- half-Heusler BiPtLa: PBEsol theoretical density 11.15 g/cm3, decomposition energy ΔEd (compound minus competing phases) -58 meV/atom, D(EF) 0.01 per eV per atom